According to r2SCAN meta-GGA, an O atom (bonded to 2 Ga and 1 Zn; 2.57 Å from the defect) at an O vacancy holding two H (charge 0; as two H on metals; the missing O was bonded to 1 In, 1 Ga and 1 Zn; nearest metals Zn at 2.6 Å, In at 2.6 Å, Ga at 2.7 Å, Zn at 2.9 Å and Zn at 3.2 Å) in low-density amorphous InGaZnO4 (5.53 g/cm³) (remark: not checked against measurements; a learned potential made the glass; with the core hole its sign may differ) has an initial-state O 1s binding-energy shift (relative to its element's mean in the defect-free film) of 1.08 eV and an initial-state O 1s binding-energy shift (relative to the same atom without the defect) of 0.55 eV.